## AlLiMoOs (F-43m), (110) slab, 8.5 Å thick
r2SCAN meta-GGA results
DOS within ~0.2 eV of EF: 0.650 states/eV per atom

## L12 titanium trialuminide, (111) slab, 6.8 Å thick
r2SCAN+rVV10 results
DOS within ~0.2 eV of EF: 0.516 states/eV per atom